Simulation summary

a-SiO2 with 4.1 Si-CH3 groups/nm², etch step (*O)2Si(CH3)2 + HF(g) + NH3(g) → (*O)SiF(CH3)2 + *OH + NH3(g) (HF breaking the Si-O back bond, with NH3 as the proton's relay), at the Si that starts bonded to O at 1.64, O at 1.65, C at 1.84 and C at 1.85 Å, whose 1.64 Å bond breaks, 1.45 nm² cell | transition-state theory on rev-vdW-DF2//r2SCAN+rVV10 (remark: r2SCAN+rVV10 missed its lab check on barriers; may include the release of crowding strain; one patch of a glass that a learned potential made; one site of one small amorphous model) | log10 of the forward rate constant (s⁻¹) at 25 °C, starting from the adsorbed reactant: -3.8 | log10 of the forward rate constant (s⁻¹) at 250 °C, starting from the adsorbed reactant: 2.4 | log10 of the forward rate constant (s⁻¹) at 600 °C, starting from the adsorbed reactant: 5.7